O4 Si1 Zr1 [No. 141], Ru_Zr by r2SCAN (remark: the spin is unsure) -> local magnetic moment on the Ru atom in charge state -1, within its PAW sphere 3.99 μB